DFT results

Calculations on orthorhombic Mg₈Au₂Al (space group Imm2) with DFT (r2SCAN) yield a colour CIELAB (L*) of 89, a colour CIELAB (a*) of -2, a colour CIELAB (b*) of -1 and a colour CIELAB (C*) of 2. Calculations on orthorhombic LiWSb₂O₈ (space group Cmmm) with hybrid DFT (HSE06) yield a theoretical band gap of 0.30 eV. Calculations on orthorhombic URuS₃ (space group Pnma) with r2SCAN shifted to the HSE06 gap yield a refractive index at 589 nm (along a) of 4.98, a refractive index at 589 nm (along b) of 4.50 and a refractive index at 589 nm (along c) of 3.58. Calculations on Sc3Zn2In4 (space group C2/m) with DFT (r2SCAN) yield an elastic constant (C44) of 51.2 GPa, an elastic constant (C55) of 44.7 GPa, an elastic constant (C66) of 48.8 GPa, an elastic constant (C15) of -7.5 GPa, an elastic constant (C25) of -6.4 GPa and an elastic constant (C35) of -10.1 GPa.